First-principles data

Ba3CoRu2O9 (space group Cmcm) | r²SCAN+U | atomic volume 13.6 Å³ per atom